[Cu(C2H7O7P2)(H2O)4]+ in aqueous media, octahedral, doublet, ligand bound by 1 alcohol OH and 1 phosphoryl O, protonated at coordinated alcohol O and phosphoryl O ×3; ligand, in any protonation state: 1-hydroxyethane-1,1-diphosphonate by B3LYP-D4/C-PCM with no outer waters → bond length from Cu to the ligand's phosphoryl O 1.971 Å, bond length from Cu to the ligand's alcohol OH 2.494 Å, shortest Cu–Ow bond distance 2.015 Å, longest Cu–O(aqua) distance 2.299 Å
gaseous Co(CO)2(NO), name: dicarbonyl(nitrosyl)cobalt by ωB97X-D3(BJ) → central atom–ligand distance d(Co–C) 1.844 Å, r(Co-N) 1.707 Å, C–Co–C angle 108 deg, angle C-Co-N 121 deg